Computed values

compound; symmetry; system; method; volume [Å³ per atom]
Co5PdNi4; P3m1, #156; -2.25% equibiaxial strain in (0001); SevenNet-0 (machine-learned potential); 11.1
BaHfN2; R3m, #160; -; r2SCAN; 19.8
Pt2PdNiGe4; Pm, #6; P = 6 GPa; PET-OMat-S (machine-learned potential); 15.4
Sc5AlN6; P-3m1, #164; -; r2SCAN; 10.9
Li3AuBr4; I4/mmm, #139; -; PET-MAD-S 1.6 (machine-learned potential); 22.1
SrCr2As2; I4/mmm, #139; -; PBEsol; 19.9
Sc5Al2N7; C2/m, #12; -1% equibiaxial strain in (001); PET-OMat-S (machine-learned potential); 10.6
Zr2Ti3N5; C2/m, #12; [001] axis strained uniaxially by +3%; PET-OMAD-S (machine-learned potential); 10.4
SrSc2ZrO6; I-42m; -; PBEsol; 12.3
SrCaHf2O6; P4/mmm, #123; -; CHGNet 0.3.0 (machine-learned potential); 14.0
SrLaInO4; I4mm, #107; -; MACE-MPA-0 (machine-learned potential); 15.6
VWN2; Pmm2, #25; +1.6% equibiaxial strain in (001); SevenNet-l3i5 (machine-learned potential); 9.8